First-principles data

| compound | case | method | remark | result |
|---|---|---|---|---|
| amorphous Ga-Zn oxide (Ga:Zn = 1:1) | Zn atom (with a share of the trapped electrons; neighbours O at 2.01, 2.20 and 2.27 Å; nearest metal Zn at 2.49 Å; 2.59 Å from the defect) at interstitial H (charge -1; as a hydroxyl; nearest metals Zn at 2.5 Å, Ga at 2.6 Å, Zn at 2.6 Å, Zn at 2.6 Å and Zn at 2.6 Å) | r2SCAN meta-GGA | such values missed their lab check; a learned potential made the glass; it may ionize in a larger cell; metals trap two of the electrons, and in HSE06 such forms are almost never as stable as charge +1; includes a lasting rearrangement of the glass; the sign means little, as η is near 1 | ⁶⁷Zn quadrupolar coupling constant C_Q 20.4 MHz; asymmetry η_Q of the quadrupole coupling tensor 0.92 |
| amorphous InGaZnO4 of low density (5.53 g/cm³) | Zn atom (bonded to 4 O; 3.96 Å from the defect) at an O vacancy (charge +2; the missing O was bonded to 3 Ga and 1 Zn; nearest metals Ga at 2.1 Å, Zn at 2.3 Å, Ga at 2.4 Å, Ga at 2.4 Å and Ga at 3.1 Å) | HSE06 on r²SCAN geometries | such values missed their lab check; a learned potential made the glass | ⁶⁷Zn quadrupolar coupling constant C_Q -27.9 MHz |
| amorphous oxide with a metal composition of In:Ga:Zn = 2:1:1 | Zn atom (bonded to 4 O at 1.92 to 2.02 Å), defect-free quenched configuration #1 | HSE06 on r²SCAN geometries | such values missed their lab check; a learned potential made the glass | ⁶⁷Zn quadrupolar coupling constant C_Q -13.4 MHz |
| amorphous indium zinc oxide with an atomic In:Zn ratio of 1:3 | Zn atom (bonded to 4 O; 3.19 Å from the defect) at an O vacancy (charge +2; the missing O was bonded to 1 In and 3 Zn; nearest metals Zn at 1.7 Å, In at 2.0 Å, Zn at 2.6 Å, Zn at 3.1 Å and Zn at 3.2 Å) | HSE06 on r²SCAN geometries | such values missed their lab check; a learned potential made the glass | ⁶⁷Zn quadrupolar coupling constant C_Q 22.6 MHz |
| amorphous oxide with a metal composition of In:Ga:Zn = 2:3:1 | Zn atom (bonded to 5 O at 1.92 to 2.35 Å), defect-free quenched configuration #1 | LAK on r²SCAN geometries | such values missed their lab check; a learned potential made the glass | ⁶⁷Zn quadrupolar coupling constant C_Q 25.3 MHz |
| amorphous In-Ga-Zn oxide (In:Ga:Zn = 1:1:2) | Zn atom (bonded to 5 O; 3.55 Å from the defect) at an O vacancy (charge 0; the missing O was bonded to 2 Ga and 1 Zn; nearest metals Ga at 1.6 Å, Ga at 1.6 Å, Zn at 2.4 Å, Zn at 3.2 Å and Zn at 3.6 Å) | r2SCAN meta-GGA | such values missed their lab check; a learned potential made the glass | ⁶⁷Zn quadrupolar coupling constant C_Q 23.6 MHz; asymmetry η_Q of the quadrupole coupling tensor 0.27 |
| amorphous oxide with a metal composition of In:Ga:Zn = 4:2:3 | Zn atom (bonded to 5 O; 3.83 Å from the defect) at interstitial H (charge -1; as H on metal; nearest metals Zn at 1.6 Å, In at 1.9 Å, In at 2.4 Å, In at 3.1 Å and In at 3.2 Å) | HSE06 on r²SCAN geometries | such values missed their lab check; a learned potential made the glass; usually not the lowest form at this charge; includes a lasting rearrangement of the glass | ⁶⁷Zn quadrupolar coupling constant C_Q 13.9 MHz |
| amorphous oxide with a metal composition of In:Ga:Zn = 3:2:1 | Zn atom (bonded to 4 O; 3.29 Å from the defect) at interstitial H (charge -1; as a hydroxyl; nearest metals Zn at 2.6 Å, Ga at 2.6 Å, In at 2.8 Å, Ga at 2.9 Å and Zn at 3.3 Å) | LAK on r²SCAN geometries | such values missed their lab check; a learned potential made the glass; metals trap two of the electrons, and in HSE06 such forms are almost never as stable as charge +1; includes a lasting rearrangement of the glass | ⁶⁷Zn quadrupolar coupling constant C_Q 23.7 MHz |